First-principles data

Q: What does r2SCAN give for In in Si(001) under Br at Δμ = −0.68 eV?
A: The excess surface free energy per unit area is 1.03 J/m^2, the avg. surface stress is 0.0473 N/m, the chemical-potential margin to the nearest phase boundary is 0.38 eV and the seg. energy is -1.28 eV.